r2SCAN+D3(BJ) gives AuPSe2 in Pm, no. 6 (in the AuPS2 lattice) a mean nearest-neighbor separation of 2.211 Å and a mean first-shell distance ⟨R⟩ for the Se site of 2.232 Å.